DFT results

Task: estimate the DFT-PBEsol result for L10 NiFe [P4/mmm].
Answer: lowest optical phonon at the zone centre (negative if imaginary) 213.5 cm⁻¹

Task: estimate the r2SCAN+D3(BJ) result for C12H12S4 [P21/c, monoclinic] (at 1 gigapascals).
Answer: calculated smallest direct gap 1.456 eV

Q: What does DFT-PBEsol give for Ru8Ag [I4/mmm, tetragonal]?
A: The density is 12.34 g/cm³, the mean distance to the nearest neighbour is 2.587 Å, the lattice constant a is 8.073 Å, the lattice constant c is 3.785 Å and the mean distance from the Ru site to its 12 nearest neighbours is 2.680 Å.

Task: estimate the DFT-HSE06 result for Ba2TiGeO6 [P4/mmm, tetragonal].
Answer: calculated smallest direct gap 4.038 eV and median energy of the optical transitions 10.25 eV

Q: What does MACE-MPA-0+D3(BJ) (machine-learned potential) give for SrYAuS3 [P21/m, monoclinic]?
A: The volume is 22.8 Å³ per atom.

Q: What does vdW-DF-cx give for Ti6MoAl5 [Cmmm, orthorhombic] (remark: doubtful: it includes the strain energy of another functional's geometry)?
A: The energy of formation is -0.32 eV per atom.

Q: What does HSE06+D3(BJ) give for HfVPt2Se8 [P2/m, monoclinic] (collinear AFM, moments changing sign from one (001) plane to the next) (remark: doubtful: it includes the strain energy of another functional's geometry)?
A: The energy relative to the ferromagnetic start is -7.33 meV per V atom.

Task: estimate the DFT-PBEsol result for LaHgGa2Al4 [P4/mmm, tetragonal].
Answer: elastic constant C33 138.5 GPa, elastic constant C44 56.92 GPa, Poisson's ratio (Hill average) 0.279, longitudinal speed of sound in a polycrystal 4.602 km/s, transverse speed of sound in a polycrystal 2.547 km/s and elastic Debye temperature 310.7 K

Q: What does PET-OMat-S (machine-learned potential) give for ZrNbTi2V2Ru2 [P-4m2, tetragonal]?
A: The energy of formation is -0.24 eV per atom.

Q: What does HSE06+D3(BJ) give for C16H12N2O8PtS4 [P-1, triclinic] (at 8 gigapascals) (remark: without LO-TO splitting)?
A: The top optical phonon is 3314 cm⁻¹.

Task: estimate the BEEF-vdW result for Mg2AgAlTe4 [I-42m, tetragonal] (-1.5% biaxial strain parallel to (100)).
Answer: hole mass (harmonic mean over directions) 0.426 m_e, energy relative to the unstrained cell 1.858 meV/atom and mean in-plane stress, positive in tension -0.614 GPa

Q: What does MS0 give for TiPt2S2Se4 [P-3m1]?
A: The density of states within about 0.2 eV of the Fermi level is 0.231 states/eV per atom.